orthorhombic ScAgAlSn (Pmmm) was studied in r2SCAN, where its compression modulus equals 86 GPa.

Within r2SCAN, cubic Hf6Ni16Si7 (Fm-3m) is found to have a compression modulus of 215 GPa.